Computed values

We ran r²SCAN on Li$_4$S$_3$OH$_4$ (space group Pm, no. 6) (remark: doubtful: the cell and its end members may not have kept one structure) and found that its energy of mixing from LiOH and LiSH in the Ama2 structure is 23.84 meV/atom.